Calculated properties

1. As2S5 [Fdd2], Se substituting for S (next to 2 As), 1 in 30: MACE-MPA-0 (machine-learned potential) substitution energy 0.0 eV
2. Mn5FeCo4 [P4/mmm, no. 123]: PBEsol+DMFT largest lasting moment of a d shell in the paramagnet 3.237 μB, largest instantaneous moment of a d shell 3.467 μB
3. CaScPt2Ga2 [P-3m1, no. 164], neutral platinum antisite on the gallium site (Pt_{Ga}), 36-atom cell: r²SCAN density of states within about 0.4 eV of the Fermi level 0.537 states/eV per atom
4. IrRh2Pt(11-20) surface [R-3m, no. 166], 8.1 Å film: r²SCAN mean distance to the nearest neighbour 2.601 Å, distance between the film's outermost nuclei 6.713 Å, shortest distance between two atoms 2.540 Å
5. YAsTe [P4/nmm, no. 129], neutral yttrium antisite on the tellurium site (Y_{Te}), 48-atom cell: HSE (remark: doubtful: the cells may differ in a second way, such as a distortion that only some of them made, so their differences needn't come from the stated change) density of states within about 0.4 eV of the Fermi level 0.152 states/eV per atom
6. ordered W0.5Mo0.5S2 [R3m, no. 160]: r²SCAN+D3(BJ) lattice constant a 3.170 Å, lattice constant c 74.04 Å
7. Mg4CoRh3Si2 [Amm2]: HSE density of states within about 0.4 eV of the Fermi level 0.327 states/eV per atom
8. Gd2Ti2O7 (gadolinium titanate) [Fd-3m, no. 227], zirconium incorporated on the gadolinium sublattice (Zr_{Gd}), 1 in 8: r²SCAN substitution energy 1.3 eV
9. WSnS4 [Cm, no. 8], two-dimensional crystal, 3 layers: r²SCAN+rVV10 density of states within about 0.2 eV of the Fermi level 0.257 states/eV per atom
10. MnGa4 [R-3m, no. 166], copper incorporated on the gallium sublattice (Cu_{Ga}), 1 in 24: PBEsol+DMFT largest lasting moment of a d shell in the paramagnet 0.548 μB, largest instantaneous moment of a d shell 1.970 μB
11. ordered TiIn0.8Al0.2(101) surface [P4/mmm, no. 123], 5.8 Å film: r²SCAN density of states within about 0.2 eV of the Fermi level 1.459 states/eV per atom
12. NbW4CN4 [P3m1], P substituting for N (site 3 of 4), 25% P: PBEsol+DMFT largest lasting moment of a d shell in the paramagnet 0.088 μB, largest instantaneous moment of a d shell 1.692 μB
13. Hf3Rh2NiGa3 [P-62m, no. 189]: HSE12s calculated band gap 0.0 eV
14. HfS3 (hafnium trisulphide) [P2_1/m, no. 11], zinc incorporated on the sulfur sublattice (Zn_{S}) (site 2 of 3), 1 in 24: r²SCAN+D3(BJ) substitution energy 1.0 eV
15. Sc5S2 [C2/c], (001) surface, 9.3 Å film: HSE12s (remark: doubtful: it includes the strain energy of another functional's geometry) surface energy 1.3 J/m²
16. bcc columbium: LDA density of states within about 0.4 eV of the Fermi level 1.452 states/eV per atom
17. ordered Zr0.8Ti0.2C(001) surface [I4/mmm, no. 139], 11.5 Å film: LDA work function 4.6 eV
18. CaSc2MoO6 [R3, no. 146], chlorine incorporated on the oxygen sublattice (Cl_{O}) (4-fold site), 1 in 24: r²SCAN net spin moment of the cell 9 μB, largest spin moment on one atom 1.822 μB
19. MgCo6AsP3 [P-6m2, no. 187]: HSE density of states within about 0.4 eV of the Fermi level 0.403 states/eV per atom
20. 1T-TiS2 [P-3m1], Li substituting for Ti, 1 in 9: rVV10 substitution energy 3.8 eV
21. Nb2BGe [P63/mmc], Si substituting for Ge, 1 in 8: r²SCAN lattice constant a 3.275 Å, lattice constant c 12.77 Å, mean distance from the doped site to its 6 nearest neighbours 2.689 Å, change in volume per atom -0.349 %
22. TiCo2Al3(110) surface [P4/mmm, no. 123], 6.0 Å film: GGA-PBEsol density of states within about 0.2 eV of the Fermi level 0.930 states/eV per atom
23. SrVSi2O7 [P21/m], Al substituting for V, 1 in 4: r²SCAN+rVV10 calculated widest gap near the Fermi level 1.744 eV, calculated gap between filled and empty levels 0.000 eV
24. ilmenite-type zinc tin trioxide(0001) surface [R-3, no. 148], 9.4 Å film: LDA (remark: doubtful: it includes the strain energy of another functional's geometry) surface energy 0.6 J/m²